Calculated properties

According to r2SCAN+rVV10, the ligand transfer O* + Htfac → O-H* + tfac* (tfac = trifluoroacetylacetonate), which hands tfac to a top Si atom (originally bonded to 4 O) on amorphous SiO2 with 1.4 free OH per nm² (1.45 nm² cell) (remark: one patch of a glass that a learned potential made; other bonds change too; the site is in a strained three-membered ring; the surface is metastable, as it has a lower form) has a zero-point correction to the reaction energy (from the separated reactants to the product) of 0.03 eV.
According to r2SCAN+rVV10, the etch step H(g) → H (on its neighbour Si), with the surface's Ge-Si parted (the first reaction of H• near the Ge-Si back bond of (*Si)2(*SiH)GeH) on Si0.5Ge0.5(100)-2×1 capped with one H per dimer atom (at a site where one Si atom starts bonded to Si at 2.35, Ge at 2.38, Ge at 2.40, Ge at 2.41 Å, 1.22 nm² cell) (remark: one random arrangement of the alloy) has a zero-point correction to the reaction energy (from the separated reactants to the product) of 0.19 eV.
At the r2SCAN+rVV10 level, the etch step (*Si)2(*SiH)SiF + H2O2(g) → (*Si)2SiF(OH) + *SiH(OH) (H2O2 breaking the Si-Si dimer bond) on (2×1)-reconstructed Si(100) carrying one H on every dimer atom (1.18 nm² supercell) (remark: other bonds change too) shows a zero-point correction to the reaction energy (from the separated reactants to the product) of 0.07 eV.
According to r2SCAN+rVV10, the reaction GaCl3(g) → GaCl2* + Cl* (dissociative adsorption) at the two atoms of one dimer (bare Ge and bare Ge) on otherwise Cl-terminated Ge(001)-(2×1) (2.56 nm² supercell) has a zero-point correction to the reaction energy (from the separated reactants to the product) of 0.03 eV.
At the r2SCAN+rVV10 level, the reaction O-H* + O-HfCl3* → (O)2HfCl2* + HCl (later ligand exchange; following O-H* + HfCl4 → O-HfCl3* + HCl; the grafted Hf is bonded to one O and two OH of the surface) on hydroxylated hexagonal La2O3(0001) at a coverage of 10.0 OH per nm² (1.20 nm² supercell) shows a zero-point correction to the reaction energy (to the separated products) of -0.17 eV.
At the r2SCAN+rVV10 level, the reaction Al-N + H2O → Al-OH + H-N of one molecule with one Al-N bond in amorphous Al3O3N network (at one 1.88 Å bond picked for a low product, with the attacked Al bonded to 4 O and 1 N, and the leaving N to 4 Al at angles of 89°, 109° and 110° to the bond) (remark: a learned potential made the glass; other bonds change too; the molecule splits at another bond first; the attacked bond doesn't fully break) shows a zero-point correction to the reaction energy (from the free gas and the empty glass) of 0.12 eV.
At the r2SCAN+rVV10 level, the reaction C-H* + Hf(NMe2)4 → C-Hf(NMe2)3* + HNMe2 (ligand exchange on a hydrogen-ended surface) on diamond(111), with one H on each top C atom (0.88 nm² cell) shows a zero-point correction to the reaction energy (from the separated reactants to the separated products) of -0.04 eV.
At the r2SCAN+rVV10 level, the reaction GaCH3(g) + H* → GaH(CH3)* (insertion in a surface bond) at a surface Ga atom on H-covered GaN(0001) (H on three top atoms in four, 1.05 nm² cell) (remark: other bonds change too) shows a zero-point correction to the reaction energy (from the separated reactants to the product) of 0.10 eV.
According to r2SCAN+rVV10, the etch step *MoO + *O → MoO2(g) (the Mo is an adatom, and takes O from the terrace) on Mo(110) with its terrace covered by 0.9 O per nm² (1.12 nm² supercell) (remark: other bonds change too; the open-shell product is less sure) has a zero-point correction to the reaction energy (to the separated products) of -0.04 eV.
According to r2SCAN+rVV10, the etch step *Al + *OH + HBr(g) → *Al-Br + H2O(g) (HBr turning OH into H2O) on AlN(0001), with OH on three in four of the top Al atoms and H2O on the rest (1.00 nm² cell) (remark: other bonds change too; the polar slab has an unscreened field; the surface is metastable, as it has a lower form) has a zero-point correction to the reaction energy (from the separated reactants to the separated products) of 0.05 eV.
According to r2SCAN+rVV10, the ligand transfer F* + HCOOH → HCOO* + HF, which hands HCOO to a top Ga atom (originally bonded to 3 F and 2 O) on fluorinated beta-Ga2O3(010), 11.6 F/nm² (1.37 nm² supercell) (remark: the product has a lower form; the surface is metastable, as it has a lower form) has a zero-point correction to the reaction energy (from the separated reactants to the separated products) of -0.04 eV.
According to r2SCAN+rVV10, the etch step Cl2(g) → 2 Cl (each on 3 Ti) (Cl2 breaking its Cl-Cl bond) on bare Ti(0001) (1.19 nm² cell) (remark: r2SCAN+rVV10's magnetism here may be an artefact) has a zero-point correction to the reaction energy (from the separated reactants to the product) of 0.03 eV.
According to r2SCAN+rVV10, the etch step HBr(g) → Br (on 1 Ti) + H (on 1 O) (HBr splitting its H-Br bond, starting over Ti and O) on bare rutile-phase TiO2(110) slab (1.15 nm² supercell) (remark: sensitive to the slab's thickness) has a zero-point correction to the reaction energy (from the separated reactants to the product) of 0.14 eV.
According to r2SCAN+rVV10, the reaction WCl4* → WCl3* + Cl* (further dissociation; following WCl5 → WCl4* + Cl*; the grafted W is bonded to four Ru of the surface) on clean (0001) surface of Ru (1.01 nm² supercell) has a zero-point correction to the reaction energy of 0.00 eV.
According to r2SCAN+rVV10, the etch step HCl(g) → Cl (on 3 Rh) + H (on 3 Rh) (HCl breaking its H-Cl bond) on bare Rh(111) (0.99 nm² cell) (remark: r2SCAN+rVV10's magnetism here may be an artefact) has a zero-point correction to the reaction energy (from the separated reactants to the product) of 0.01 eV.
According to r2SCAN+rVV10, the etch step PF3(g) → F (on 3 Sr and 1 Ti) + PF2 (on 1 O and 2 Sr) (PF3 breaking its P-F bond) on SrO termination of the clean tetragonal SrTiO3(001) surface (1.21 nm² supercell) has a zero-point correction to the reaction energy (from the separated reactants to the product) of 0.02 eV.
At the r2SCAN+rVV10 level, the reaction H(g) + CH3* → CH2* + H2(g) (abstraction by a radical) at a surface Si atom on otherwise hydrogen-covered 4H-SiC(0001) (with an H-terminated Si neighbour, 0.98 nm² supercell) shows a zero-point correction to the reaction energy (from the separated reactants to the separated products) of -0.09 eV.
According to r2SCAN+rVV10, the reaction Al-O + HF → Al-F + H-O of one molecule with one Al-O bond in amorphous Al2SiO5 network (single typical site: bond length 1.75 Å, Al under attack with 4 O neighbors, departing O with 3 Al neighbors and angles to the bond of 93° and 146°) (remark: a learned potential made the glass; other bonds change too) has a zero-point correction to the reaction energy (from the free gas and the empty glass) of 0.14 eV.
According to r2SCAN+rVV10, the etch step *WOCl3 + *Cl → WOCl4(g) (the W is an adatom, and takes Cl from the terrace) on W(110) with its terrace covered by 0.9 Cl per nm² (1.13 nm² supercell) has a zero-point correction to the reaction energy (to the separated products) of 0.00 eV.
At the r2SCAN+rVV10 level, the reaction O-Hf(C5H5)(NMe2)2* + OH → O-Hf(C5H5)(NMe2)(OH)* + NMe2 (ligand's substitution by a radical; following O-H* + HfCp(NMe2)3 → O-Hf(C5H5)(NMe2)2* + HNMe2; the grafted Hf is bonded to two O of the surface) on hydroxylated m-HfO2(-111), OH_t = 2.3 nm⁻² and OH_br = 2.3 nm⁻² (t = terminal, br = bridging) (1.31 nm² supercell) shows a zero-point correction to the reaction energy (from the separated reactants to the separated products) of -0.02 eV.
At the r2SCAN+rVV10 level, the etch step *CuF + *F → CuF2(g) (the Cu is an adatom, and takes F from the terrace) on Cu(111) with its terrace covered by 4.6 F per nm² (0.88 nm² supercell) (remark: the open-shell product is less sure) shows a zero-point correction to the reaction energy (to the separated products) of -0.01 eV.
At the r2SCAN+rVV10 level, the reaction Si-OH + H2O → Si-OH + H2O of one molecule with one Si-OH bond in amorphous SiO2 with one OH group per six Si atoms (Si36O75H6 model) (scission of one typical 1.61 Å bond, first shell of attacked Si: 4 O, of departing O: 1 H + 1 Si, O-centered angle involving this bond 127°) (remark: the glass is a bond-switching model; an exchange, so it measures only a rearrangement of the glass) shows a zero-point correction to the reaction energy (from the free gas and the empty glass, with the by-product removed to the gas) of 0.00 eV.
At the r2SCAN+rVV10 level, the reaction Si-H + H2 → Si-H + H2 of one molecule with one Si-H bond in a-SiC:H with 42 at.% H (modeled as Si40C44H60) (one typical 1.5 Å Si–H bond, bonded neighbours: 1 H and 3 C for the target Si, 1 Si for the outgoing H) (remark: the glass is a bond-switching model; an exchange, so it measures only a rearrangement of the glass) shows a zero-point correction to the reaction energy (from the free gas and the empty glass, with the by-product removed to the gas) of 0.00 eV.
According to r2SCAN+rVV10, the reaction Cl(g) + H* → HCl(g) (abstraction by a radical) at a surface Si atom that is rebonded to a step on H-passivated Si(001)-(2×1) with rebonded SB step edges (4.73 nm² supercell) (remark: the path is probably at a poor site) has a zero-point correction to the reaction energy (from the separated reactants to the separated products) of -0.03 eV.